Formula	System	Functional	Remark	Result
interstitial O atom in the vicinity of the a-HfO2/a-InGaZn4O7 interface	depth of 0.5 Å in amorphous InGaZn4O7 from interface 1, 2 O neighbor(s) in charge state +2, 2 Hf and 1 Zn neighbor(s) in charge state -2	HSE06 hybrid DFT	one site in one model; a metastable level; the glass itself may hold the carrier; the defect moves or rebonds away from this site; its depth differs with its charge; this method missed its lab check	transition level above valence band of amorphous InGaZn4O7 (+1/0) 0.40 eV; transition level below conduction band of amorphous InGaZn4O7 (+1/0) 2.07 eV; transition level above valence band of amorphous HfO2 (+1/0) 0.14 eV; transition level below conduction band of amorphous HfO2 (+1/0) 5.41 eV
tin on the zinc site near the interface of a-Al2O3 on a-InGaZn4O7	4-coordinated site (all O) in amorphous InGaZn4O7, 1.4 Å away from interface 2	HSE06 hybrid DFT	one site in one model; one charge is only metastable; the glass itself may hold the carrier; includes a wider rearrangement of the stack; not converged with the cell's size; this method missed its lab check	transition level above valence band of amorphous InGaZn4O7 (+2/+1) 2.69 eV; transition level below conduction band of amorphous InGaZn4O7 (+2/+1) -0.21 eV; transition level above valence band of amorphous Al2O3 (+2/+1) 2.83 eV; transition level below conduction band of amorphous Al2O3 (+2/+1) 2.61 eV